Formula; Symmetry; Theory; E_f [eV per atom]
GaAgPt2; P4/mmm; TM; -0.42
Fr2CdTe2; Ibam; PET-MAD-S 1.6 (machine-learned potential); -1.01